At the r2SCAN+rVV10 on rev-vdW-DF2 geometries level, an ordered monolayer of the thiol C8H18S (R-SH → RS* + H*, R = octyl, H* on a surface anion) on pristine m-HfO2(001) (remark: this kind of calculation missed its lab check; at one density or more, includes a rearrangement of the surface) shows a packing density with the lower energy per molecule (2.53 vs. 3.79) of 2.53 molecules/nm².

According to optB88-vdW on rev-vdW-DF2 geometries, an ordered monolayer of the carboxylic acid C13H26O2 (R-COOH → RCOO* + ½ H2, R = dodecyl) on bare Cu(100) surface (remark: this kind of calculation missed its lab check) has an energetically most favorable coverage on a per-molecule basis (out of 3.94, 4.51 and 5.26) of 5.26 molecules/nm².